Simulation summary

With r²SCAN, we obtain for the (114) face of magnesium antimonide (Mg3Sb2) (I41/acd) an E_surf of 0.54 J m⁻².